r2SCAN predicts that an O atom (bonded to 2 Ga and 2 Zn; to 1 Ga and 2 Zn without the defect; 2.35 Å from the defect) at interstitial H (charge -1; as H on metal; nearest metals Ga at 1.6 Å, Zn at 1.7 Å, Ga at 3.1 Å, Ga at 3.1 Å and Ga at 3.1 Å) in low-density a-InGaZnO4 (ρ = 5.53 g/cm³) (remark: not checked against measurements; a learned potential made the glass; usually not the lowest form at this charge; without the cell's charged background, about 0.2 eV higher per unit of positive charge; with the core hole its sign may differ) has an initial-state O 1s binding-energy shift (relative to its element's mean in the defect-free film) of 0.20 eV and an initial-state O 1s binding-energy shift (relative to the same atom without the defect) of -0.15 eV.